Calculated properties

| crystal | space group | functional | formation energy [eV/atom] |
|---|---|---|---|
| Ti2CO | No. 123 | GGA-PBEsol | -1.81 |